First-principles data

compound, theory, remark, volume per cation [Å³], excess energy over the monoclinic bulk crystal (space group P21/c) [meV per cation]
bulk antipolar orthorhombic (Pbca) Hf0.5Zr0.5O2, r²SCAN+rVV10, not checked against measurements, 33.23, 21.6